Computed values

V2O2N [No. 9]
functional: r2SCAN
highest magnetic moment on any atom: 1.30 μ_B
saturation magnetization: 0.71 T
absolute spin polarisation at the Fermi level: 100 %
magnetic energy difference ΔE = E_other − EFM (lowest-energy other order): 15.8 meV per magnetic atom